DFT results

r²SCAN molecular dynamics gives one impact of a neutral 35 eV Ar atom on Si(100)-(2×1) with Br-saturated dimers (1 Br on each dimer Si) (incident along the normal, aimed at a point 0.1 Å from the highest atom, which is Br, on a line that passes 0.10 Å from Br 2.1 Å above the top and 0.70 Å from Si at the top, slab at 0 K, depths below the host's highest atom, negative above it) (remark: one trajectory, not a mean) a shortest projectile–atom distance in the 1 fs snapshot of 3.88 Å, a shortest projectile–atom distance in the 6 fs snapshot of 3.23 Å, a shortest projectile–atom distance in the 11 fs snapshot of 2.58 Å, a shortest projectile–atom distance in the 16.2 fs snapshot of 1.95 Å, a shortest projectile–atom distance in the 23.7 fs snapshot of 1.46 Å and a shortest projectile–atom distance in the 26.3 fs snapshot of 1.59 Å.
r²SCAN molecular dynamics gives one impact of a neutral 25 eV Kr atom on reconstructed variant of F-bearing amorphous SiO2 (incident along the normal, aimed at a point 0.1 Å from the highest Si atom, on a line that passes 0.89 Å from F 0.8 Å above the top and 0.10 Å from Si 0.4 Å below the top, slab at 0 K, depths below the host's highest atom, negative above it) (remark: one trajectory, not a mean; a learned potential made the glass) a shortest projectile–atom distance in the 1.3 fs snapshot of 3.37 Å, a shortest projectile–atom distance in the 9.8 fs snapshot of 2.75 Å, a shortest projectile–atom distance in the 18.5 fs snapshot of 2.18 Å, a shortest projectile–atom distance in the 27.7 fs snapshot of 1.88 Å, a shortest projectile–atom distance in the 39.6 fs snapshot of 2.09 Å and a shortest projectile–atom distance in the 50.5 fs snapshot of 1.89 Å.